WC gives Pd2PtFe in Fm-3m, #225 a density of states N(E) averaged over approximately EF ± 0.2 eV of 0.824 states/eV per atom, an average band velocity magnitude at EF of 3.018 10⁵ m/s, an electron spin polarization in an energy window around EF of -19.20 % and a maximum site-projected spin moment of 3.139 μB.

DFT (PBE) gives Li2Zn2InSb in R3m a density of states N(E) averaged over approximately EF ± 0.2 eV of 0.278 states/eV per atom.